Computed values

ZrMnGe in No. 139 (+2.25% uniaxial strain along [001]) was studied in DFT-PBEsol, where its energy relative to the unstrained cell equals 5.057 meV/atom and its uniaxial stress, positive in tension equals 4.569 GPa.
Within EAM (force field), Fe5Pt4Ni in No. 47 (+1.2% biaxial strain in the (001) plane) is found to have an energy relative to the unstrained cell of 3.018 meV/atom and a mean in-plane stress, positive in tension of 3.217 GPa.
Within MACE-MPA-0 (machine-learned potential), YFeCd5 in No. 123 (+1.6% biaxial strain in the (110) plane, other dimensions held) (remark: not the ground state) is found to have an energy relative to the unstrained cell of 4.294 meV/atom and a mean in-plane stress, positive in tension of 1.797 GPa.
Ti in P6/mmm (-0.5% uniaxial strain along [0001]) was studied in GFN1-xTB (tight binding), where its energy relative to the unstrained cell equals 0.152 meV/atom and its uniaxial stress, positive in tension equals -1.057 GPa.
Within DFT-r2SCAN, BeCd3Te4 in No. 121 (+1.12% shear strain between [100] and [001]) is found to have an energy relative to the unstrained cell of 0.305 meV/atom and a shear stress of 0.276 GPa.
Within PET-OMat-S (machine-learned potential), Ga2BPAs2 in No. 44 (+3% biaxial strain in the (001) plane, other dimensions held) is found to have an energy relative to the unstrained cell of 19.23 meV/atom and a mean in-plane stress, positive in tension of 4.944 GPa.
ScTiPd6 in No. 123 (+2% biaxial strain in the (001) plane) was studied in OFR2, where its energy relative to the unstrained cell equals 6.653 meV/atom and its mean in-plane stress, positive in tension equals 3.874 GPa.
C4H20Cl6Ir2O6 in No. 2 (-1.6% biaxial strain in the (001) plane) was studied in r2SCAN+D3(BJ), where its energy relative to the unstrained cell equals 0.557 meV/atom and its mean in-plane stress, positive in tension equals -0.508 GPa.
Within PET-OMat-S (machine-learned potential), ZrCr6Ge6 in P6/mmm (-1.5% uniaxial strain along [0001]) is found to have an energy relative to the unstrained cell of 3.159 meV/atom and a uniaxial stress, positive in tension of -4.963 GPa.
Within vdW-DF2, rhombohedral graphite (C) (+1.5% uniaxial strain along [11-20]) is found to have an energy relative to the unstrained cell of 5.981 meV/atom and a uniaxial stress, positive in tension of 13.67 GPa.
CoSc2O in No. 166 (-1% uniaxial strain along [0001]) was studied in PET-OMat-S (machine-learned potential), where its energy relative to the unstrained cell equals 0.776 meV/atom and its uniaxial stress, positive in tension equals -1.646 GPa.
Within DFT (LDA), 3R-MoS2 (+4.5% shear strain between [11-20] and [0001]) is found to have an energy relative to the unstrained cell of 2.699 meV/atom and a shear stress of 1.114 GPa.
Within DFT-HSE06, Sn in Cmcm (+1.5% biaxial strain in the (001) plane) is found to have an energy relative to the unstrained cell of 4.610 meV/atom and a mean in-plane stress, positive in tension of 1.271 GPa.
Cu3PSe4 in No. 31 (+2% uniaxial strain along [100]) was studied in DFT-PBEsol, where its energy relative to the unstrained cell equals 1.835 meV/atom and its uniaxial stress, positive in tension equals 1.498 GPa.
rock-salt CaO in Fm-3m (-3.6% biaxial strain in the (110) plane) was studied in MACE-MPA-0 (machine-learned potential), where its energy relative to the unstrained cell equals 28.35 meV/atom and its mean in-plane stress, positive in tension equals -9.437 GPa.
Within SevenNet-0 (machine-learned potential), W6CoPtNi4 in Amm2 (-4.5% biaxial strain in the (100) plane) is found to have an energy relative to the unstrained cell of 70.28 meV/atom and a mean in-plane stress, positive in tension of -18.91 GPa.